Compound, Space group, Case, Functional, Remark, Result
OsSc2Zn3, No. 123, -, r2SCAN, doubtful, density of states within about 0.2 eV of the Fermi level 0.330 states/eV per atom
Ti4AlSnC2, P-6m2, -, PBEsol, -, density of states within about 0.2 eV of the Fermi level 0.353 states/eV per atom
V4NiPd, Cmmm, -1.5% biaxial strain in the (001) plane, WC, -, density of states within about 0.2 eV of the Fermi level 1.016 states/eV per atom
PdMn2Ti3, No. 123, -, PBEsol, -, density of states within about 0.2 eV of the Fermi level 0.468 states/eV per atom; shear modulus (Hill average) 62.15 GPa; Young's modulus (Hill average) 168.2 GPa; elastic constant C11 339.7 GPa; elastic constant C12 115.4 GPa; elastic constant C13 122.9 GPa
Sn4Cu2Fe, No. 139, -, HSE06, -, density of states within about 0.2 eV of the Fermi level 0.271 states/eV per atom
Si4C3Ge, P-43m, -1.5% biaxial strain in the (001) plane, r2SCAN+D3(BJ), "doubtful: the k-mesh, or the interpolation on it, may be too coarse", density of states within about 0.2 eV of the Fermi level 0.116 states/eV per atom
AgNbZr2, No. 123, -, r2SCAN-L, -, density of states within about 0.2 eV of the Fermi level 1.050 states/eV per atom; mean Fermi velocity 3.344 10⁵ m/s
Pt8Co, No. 139, +1.5% biaxial strain in the (001) plane, HSE06, -, "density of states within about 0.2 eV of the Fermi level 0.582 states/eV per atom; spin polarisation near the Fermi level -6.67 %; largest spin moment on one atom 2.530 μB; energy relative to the unstrained cell 5.314 meV/atom; mean in-plane stress, positive in tension 3.676 GPa"
AgB, No. 164, on the lattice of PtB, TM, -, density of states within about 0.2 eV of the Fermi level 0.381 states/eV per atom; mean Fermi velocity 6.962 10⁵ m/s
MgYAlSn2, P3m1, -, PBEsol, -, density of states within about 0.2 eV of the Fermi level 0.203 states/eV per atom; shear modulus (Hill average) 28.96 GPa; Young's modulus (Hill average) 74.34 GPa; elastic constant C11 98.92 GPa; elastic constant C12 40.93 GPa; elastic constant C13 36.70 GPa
TiBaAs2, No. 194, -, WC, -, density of states within about 0.2 eV of the Fermi level 0.290 states/eV per atom
GaV4Ge, No. 123, -1% biaxial strain in the (001) plane, WC, -, density of states within about 0.2 eV of the Fermi level 0.764 states/eV per atom
Ag3Au4, No. 139, -, r2SCAN+SOC, -, density of states within about 0.2 eV of the Fermi level 0.290 states/eV per atom
RhZr2Mg, No. 99, at 4.5 GPa, LAK, -, density of states within about 0.2 eV of the Fermi level 0.456 states/eV per atom; mean Fermi velocity 4.178 10⁵ m/s
GaPtF6, No. 12, -, r2SCAN, "doubtful: the average over energy may be far from the value at the Fermi level itself, and can even change the other way", density of states within about 0.2 eV of the Fermi level 0.683 states/eV per atom
Zr2CS MAX phase, -, "+3% biaxial strain in the (10-10) plane, other dimensions held", AM05, -, density of states within about 0.2 eV of the Fermi level 0.222 states/eV per atom
WMoTi4C4, No. 6, -1.5% biaxial strain in the (001) plane, r2SCAN, -, "density of states within about 0.2 eV of the Fermi level 0.240 states/eV per atom; energy relative to the unstrained cell 8.401 meV/atom; mean in-plane stress, positive in tension -8.075 GPa"
MnAuPt6, No. 225, -, PBEsol, not the ground state; doubtful, density of states within about 0.2 eV of the Fermi level 0.989 states/eV per atom
SnHf2S4TeSe, No. 8, +3.38% shear strain between [100] and [010], rVV10, -, density of states within about 0.2 eV of the Fermi level 0.244 states/eV per atom; energy relative to the unstrained cell 0.907 meV/atom; shear stress 0.330 GPa
Cu3Mg3Ge, No. 166, -, r2SCAN, -, density of states within about 0.2 eV of the Fermi level 0.315 states/eV per atom
Li3Ti2Hf, No. 123, -, optB88-vdW, -, density of states within about 0.2 eV of the Fermi level 1.145 states/eV per atom; spin polarisation near the Fermi level -16.62 %; largest spin moment on one atom 0.586 μB
CsCl-type RuSi, Pm-3m, +1.12% shear strain between [110] and [001], HISS, -, density of states within about 0.2 eV of the Fermi level 0.120 states/eV per atom; energy relative to the unstrained cell 0.448 meV/atom; shear stress 1.069 GPa
Cu4Mo, No. 87, on the lattice of MoNi4, r2SCAN, -, "density of states within about 0.2 eV of the Fermi level 0.852 states/eV per atom; Drude plasma energy (mean over directions) 3.493 eV; Drude plasma energy (in the basal plane) 3.280 eV; Drude plasma energy (along c) 3.884 eV; resistivity times mean free path, ρλ (mean over directions) 11.83 10⁻¹⁶ Ω m²; resistivity times mean free path, ρλ (in the basal plane) 12.90 10⁻¹⁶ Ω m²"
ZnPtRuZr, No. 47, -, SG4, -, density of states within about 0.2 eV of the Fermi level 0.178 states/eV per atom; mean Fermi velocity 5.534 10⁵ m/s